Simulation summary

Within r²SCAN+rVV10, Rb2AsCl5 [I4mm] is found to have a highest vibration at Γ, without the longitudinal shift of 387 cm⁻¹, a scattering efficiency of the strongest Raman line between 120 and 400 cm⁻¹ of 204.8 10⁻⁹ per cm and steradian, a scattering efficiency of all the Raman lines between 120 and 400 cm⁻¹, longitudinal ones aside of 843.7 10⁻⁹ per cm and steradian and a share of the strongest Raman line between 120 and 400 cm⁻¹ in the spectrum's area of 22 %.
BaAl2TeI6 [P1] was studied in r²SCAN+rVV10, where its energy of formation equals -1.05 eV/atom.
Within r²SCAN+D4, CuNbCl3F3 [R3, no. 146] is found to have a volume of 21.7 Å³/atom.
Li2MgZrS4 [C2/m] was studied in DD-r²SCANH with spin-orbit coupling, where its excess of the least direct gap over the band gap by DD-r2SCANH equals 0.00 eV.
InSnBr3 [Cmcm, no. 63] was studied in r²SCAN+rVV10 with independent particles and HSE06's gap, at long wavelengths, where its long-wave birefringence by independent particles equals 0.101 and its long-wave refractive index by independent particles equals 2.46.
Within DFT (PBEsol), K2Pt2B [Fd-3m, no. 227] (wavelength: 633, thickness: 10) is found to have a yellowness b* of 8, a chroma C* of 9, a share of sunlight that a flat surface absorbs of 44 %, a transmittance of daylight through a film 10 nm thick of 49 %, a width of the hyperbolic range of photon energy of 0.00 eV and a contrast of the reflectance between polarisations at 633 nm of 0 points.
Nb3CP2 [P63/mmc] was studied in r²SCAN+rVV10, where its highest plasma frequency of any direction equals 3.83 eV and its difference between the highest and the lowest plasma frequency equals 0.19 eV.
Within r²SCAN+rVV10, from the optical spectrum, Na2SrPdBi4 [P4/nmm, no. 129] (wavelength: 633, thickness: 10) is found to have a plasma energy of the free electrons of 6.12 eV.
Within DFT (PBEsol), Sc2Ti3CN4 [R-3m] is found to have a logarithmic mean energy of the phonons that couple of 44.9 meV, a London penetration depth without defects of 44 nm, a coherence length without defects of 1933 nm and a product of λ and the phonons' mean square energy of 972 meV².
ReAlSi [Imm2, no. 44] was studied in r²SCAN+rVV10, where its hole mass in the heaviest direction equals 14.33 mₑ, its holes' distance to the next band at their edge equals 0.96 eV, its electrons' least distance to the next band, among the states near their edge equals 0.66 eV, its holes' least distance to the next band, among the states near their edge equals 0.77 eV, its mean mass of the heavier carrier equals 0.56 mₑ and its contrast between the electrons' and the holes' directions equals 16.3.
Within the Bethe-Salpeter equation (on r²SCAN's bands), ScAl2N3 [R3m, no. 160] is found to have a binding energy of the lowest singlet exciton by the Bethe-Salpeter equation of 0.507 eV, a height of the first bright exciton above the lowest singlet of 63 meV, a separation of the lowest singlet from the first that isn't dark of 63 meV, a total oscillator strength of the first bright exciton of 2.08 per nm³, a best-polarised oscillator strength of the first bright exciton of 3.1 per nm³ and a height of the lowest singlet exciton above the lowest triplet of 80.8 meV.
Within DFT (r2SCAN), TiMnCoPd [F-43m] is found to have an energy of formation of -0.37 eV/atom.
AlBN2 [R-3m] was studied in hybrid DFT (HSE06), where its calculated band gap equals 4.01 eV.
Within DFT (PBEsol), Li2ScCu2As2 [R-3m] is found to have a net moment of 0.00 μB/atom.
Within r²SCAN+rVV10, YAgTe2 [P-3m1, no. 164] is found to have a net moment of 0.00 μB/atom.
Within r²SCAN+rVV10, Mg2PBr [Pna2_1, no. 33] is found to have a volume of 26.6 Å³/atom.